DFT results

At the r2SCAN+U level, ZnNi3Mn5F18 (No. 150) shows a ρ of 4.38 g/cm^3 and an E_hull (compound itself excluded from the hull) of 25 meV/atom.
At the DFT (r2SCAN) level, Cu3Ti2O6 (No. 12) shows a ρ of 4.77 g/cm^3 and a cohesive energy of the solid of 5.52 eV/atom.
According to DFT (r2SCAN), Ba2Ca5 (I4/mmm) has a ρ of 2.27 g/cm^3 and a cohesive energy of the solid of 2.04 eV/atom.
According to r2SCAN+U, Sr3CoFeO7 (I4mm) has a ρ of 5.46 g/cm^3, an E_hull (compound itself excluded from the hull) of 24 meV/atom and an electronic DOS g(EF) of 0.08 per eV per atom.
At the DFT (PBE) level, AgFe2VO6 (No. 24) shows a ρ of 3.64 g/cm^3, an E_hull (compound itself excluded from the hull) of 29 meV/atom and a cohesive energy of the solid of 5.11 eV/atom.
According to DFT (r2SCAN), Zr2Co2In (P4/mbm) has a ρ of 7.91 g/cm^3, a cohesive energy of the solid of 4.99 eV/atom and an electronic DOS g(EF) of 0.74 per eV per atom.
At the r2SCAN+rVV10 level, titanium(III) chloride (No. 71) shows a ρ of 2.47 g/cm^3, an E_hull (compound itself excluded from the hull) of 197 meV/atom and a cohesive energy of the solid of 4.00 eV/atom. As measured, TiCl3 (hexagonal) has a density of 2.64 g/cm³ (298 K). As measured, TiCl3 (phase not stated) has a cohesive energy of 3.93 eV per atom (heats of formation).
At the DFT (r2SCAN) level, LiTlO2 (No. 141) shows a ρ of 8.42 g/cm^3.
At the DFT (PBE) level, Fe6GaSn (Fm-3m) shows a ρ of 8.36 g/cm^3, an E_hull (compound itself excluded from the hull) of 65 meV/atom, a cohesive energy of the solid of 4.41 eV/atom and an electronic DOS g(EF) of 0.48 per eV per atom.
At the DFT (r2SCAN) level, ThCuAsO (No. 129) shows a ρ of 9.66 g/cm^3, an E_hull (compound itself excluded from the hull) of -61 meV/atom, a cohesive energy of the solid of 6.00 eV/atom and an electronic DOS g(EF) of 0.03 per eV per atom.
At the DFT (r2SCAN) level, CaMn2F6 (No. 15) shows a ρ of 4.03 g/cm^3, an E_hull (compound itself excluded from the hull) of 34 meV/atom and a cohesive energy of the solid of 4.84 eV/atom.
At the r2SCAN+U level, Tl3Mn2As2F13 (No. 12) shows a ρ of 5.81 g/cm^3 and an E_hull (compound itself excluded from the hull) of 25 meV/atom.
At the DFT (r2SCAN) level, OsInGa2 (No. 102) shows a ρ of 9.40 g/cm^3, an E_hull (compound itself excluded from the hull) of 53 meV/atom and a cohesive energy of the solid of 4.22 eV/atom.
According to DFT (r2SCAN), Rb2PdCr9S16 (P-1) has a ρ of 3.94 g/cm^3, an E_hull (compound itself excluded from the hull) of 23 meV/atom and a cohesive energy of the solid of 4.08 eV/atom.
At the DFT (r2SCAN) level, ScUHf2N4 (R3m) shows a ρ of 11.76 g/cm^3, an E_hull (compound itself excluded from the hull) of 42 meV/atom, a cohesive energy of the solid of 7.08 eV/atom and an electronic DOS g(EF) of 0.34 per eV per atom.
At the r2SCAN+rVV10 level, Th2BrCl7 (No. 44) shows a ρ of 3.68 g/cm^3, an E_hull (compound itself excluded from the hull) of 264 meV/atom and a cohesive energy of the solid of 4.59 eV/atom.
At the DFT (r2SCAN) level, Gd2CuMnO6 (No. 14) shows a ρ of 7.88 g/cm^3, an E_hull (compound itself excluded from the hull) of -14 meV/atom and a cohesive energy of the solid of 5.90 eV/atom.
At the DFT (r2SCAN) level, KCuZnF6 (No. 166) shows a ρ of 3.92 g/cm^3 and a cohesive energy of the solid of 3.58 eV/atom.
At the DFT (r2SCAN) level, CaZn2 (Fd-3m) shows a ρ of 4.82 g/cm^3, an E_hull (compound itself excluded from the hull) of 42 meV/atom and an electronic DOS g(EF) of 0.50 per eV per atom.
According to r2SCAN+U, KNa2Ni3O6 (No. 8) has a ρ of 4.72 g/cm^3 and an E_hull (compound itself excluded from the hull) of 22 meV/atom.
At the DFT (r2SCAN) level, Nb4Se (No. 84) shows a ρ of 8.03 g/cm^3, an E_hull (compound itself excluded from the hull) of 5 meV/atom, a cohesive energy of the solid of 6.02 eV/atom and an electronic DOS g(EF) of 0.71 per eV per atom.
At the r2SCAN+rVV10 level, IrPt2Zn5 (No. 62) shows a ρ of 13.68 g/cm^3, a cohesive energy of the solid of 3.93 eV/atom and an electronic DOS g(EF) of 0.342 per eV per atom.
At the DFT (r2SCAN) level, Os2Te3Se (No. 148) shows a ρ of 10.95 g/cm^3, an E_hull (compound itself excluded from the hull) of 78 meV/atom, a cohesive energy of the solid of 4.36 eV/atom and an electronic DOS g(EF) of 0.04 per eV per atom.
According to r2SCAN+rVV10, HgTi4WF4 (No. 8) has a ρ of 7.47 g/cm^3, an E_hull (compound itself excluded from the hull) of 91 meV/atom, a cohesive energy of the solid of 5.17 eV/atom and an electronic DOS g(EF) of 0.47 per eV per atom.
At the r2SCAN+rVV10 level, NaGd3As2S2 (No. 166) shows a ρ of 6.02 g/cm^3, an E_hull (compound itself excluded from the hull) of 90 meV/atom and a cohesive energy of the solid of 5.13 eV/atom.
According to DFT (r2SCAN), Cu2GaBS4 (No. 82) has a ρ of 4.29 g/cm^3, an E_hull (compound itself excluded from the hull) of 9 meV/atom and a cohesive energy of the solid of 4.15 eV/atom.
According to DFT (r2SCAN), FeSbAs (No. 31) has a ρ of 7.61 g/cm^3, an E_hull (compound itself excluded from the hull) of 62 meV/atom, a cohesive energy of the solid of 3.37 eV/atom and an electronic DOS g(EF) of 0.29 per eV per atom.
At the DFT (PBE) level, cesium fluoroborate (No. 129) shows a ρ of 3.31 g/cm^3, an E_hull (compound itself excluded from the hull) of 24 meV/atom and a cohesive energy of the solid of 4.95 eV/atom. Experimentally, CsBF4 (barite type, Pnma) has a density of 3.305 g/cm³.
According to r2SCAN+rVV10, LaAgZnAs2 (P3m1) has a ρ of 6.82 g/cm^3, an E_hull (compound itself excluded from the hull) of 29 meV/atom and a cohesive energy of the solid of 3.85 eV/atom.
At the DFT (r2SCAN) level, Cs4Na2TlP3 (No. 42) shows a ρ of 3.92 g/cm^3, an E_hull (compound itself excluded from the hull) of 65 meV/atom and a cohesive energy of the solid of 2.09 eV/atom.
At the r2SCAN+rVV10 level, ScCoGeH2 (No. 187) shows a ρ of 5.70 g/cm^3, an E_hull (compound itself excluded from the hull) of 89 meV/atom, a cohesive energy of the solid of 4.02 eV/atom and an electronic DOS g(EF) of 0.37 per eV per atom.
According to r2SCAN+rVV10, Cs2NbVBr6 (No. 164) has a ρ of 4.60 g/cm^3 and a cohesive energy of the solid of 3.69 eV/atom.